DFT results

At the HISS level, $\mathrm{V_{Zn}}$ in zincblende SeZn [F$\bar{4}$3m] (net spin 1 μB at charge +1 and 0 μB at charge 0) (remark: the same atoms are lower as another defect) shows a ΔQ (+1/0) of 4.62 amu^½ Å and a maximum displacement of any atom between the q = +1 and q = 0 geometries of 0.33 angstrom.